With r2SCAN+rVV10, we obtain for the (11-1) surface of Ba6SnO2 [C2/m] a surface energy per unit area of 0.40 J m⁻². Calculations on AuPbO₂ [P1̄] with DFT-r2SCAN yield a volumetric mass density of 10.45 g/cm³, a signed distance to the hull of all other phases (positive above) of 51 meV/atom and a cohesive energy Ec of 3.70 eV atom⁻¹. Calculations on Bi₂BaO₆ [P3̄1m] with a model fitted to full electron-phonon transport (PBEsol, on bands fitted to HSE06's) yield an optimal orientation-averaged n-type S²σ from a model fitted to full e-ph matrix elements of 2.1 μW/(cm K²). Calculations on TeSe₅ [C2] with strained cells' levels (r2SCAN, without spin-orbit coupling) yield a deformation potential constant E1 for electrons of 3.8 eV. With r2SCAN, for the best-conducting or the mean polarisation, we obtain for PaMg2Rh3 [Cmmm] (remark: above a zero of ε1 at 0.65 eV that is too damped to count) an Epl of the lowest plasmon mode (best-conducting or average polarization) of 12.59 eV. With r2SCAN+rVV10, we obtain for Bi₇Ag₃S₁₂ [C2/m] a ΔHf of -0.39 eV atom⁻¹. Calculations on the cubic BaCl₂(211) surface [Fm3̄m] with r2SCAN+rVV10 yield a surface energy per unit area of 0.44 J m⁻². Calculations on the Al₂Ga₂La(116) surface [I4/mmm] with DFT-r2SCAN yield an E_vac − EF of 3.87 eV. With r2SCAN+rVV10, we obtain for La₃CsTe₄ [P6₃/mmc] a minimum principal-axis plasma energy ħω_p,min of 0.81 eV, a ratio of the second-largest to the largest principal plasma energy of 1, a solar absorption efficiency of a flat surface of 68 % and a quasi-static Q_LSPR (−ε1/ε2) at 300 nm of 0.00. Calculations on CuV₁₂Ge₃ [Pmmm] with DFT-r2SCAN yield a maximum local magnetic moment of 0.99 Bohr magnetons, a volume magnetization μ0M of 0.00 T, an absolute spin polarisation at the Fermi level of 0.00 % and a magnetic energy difference ΔE = E_other − EFM (lowest-energy other order) of -11 meV per magnetic atom. Calculations on Al₄Co₅Mn [P4/mmm] with DFT-r2SCAN yield a volumetric mass density of 6.65 g/cm³, a signed distance to the hull of all other phases (positive above) of 16 meV/atom, a cohesive energy Ec of 4.57 eV atom⁻¹ and an electronic DOS g(EF) of 0.26 per eV per atom. Calculations on PtPdTe [P4/nmm] with r2SCAN+rVV10, from the Fermi surface yield a directionally averaged Drude plasma energy of 4.45 eV. With DFT-PBEsol, we obtain for Rh₂La₂Ge [C2/c] an electrical resistivity due to phonon scattering at 300 K along the least resistive direction of 108.44 uOhm cm, an electrical resistivity anisotropy ratio (max/min) of 1.65, a ρph(77 K) from Ziman's resistivity formula of 30.43 uOhm cm, a temperature coefficient of the phonon-limited resistivity at 300 K of 0.343 % per K, a τ_Drude(300 K) of 4.8 fs and a Drude plasma frequency ωp from PBEsol of 2.69 eV. With r2SCAN with the gap of HSE06, with independent particles, we obtain for TaAlSrO₅ [C2/c] a largest principal static electronic refractive index n(0) of 1.88 and a single-oscillator energy E0 of 9.6 eV. Calculations on LiNbO3-type TiZnO₃ [R3c] with r2SCAN+rVV10 yield a theoretical band gap of 3.27 eV. Measurements on TiZnO3 (R-3) find a band gap of 3.06 eV. With r2SCAN+rVV10, we obtain for the (01-13) surface of CuSn2Sb3 [P3m1] (remark: perhaps lowered by a distortion) a surface energy per unit area of 0.48 J m⁻².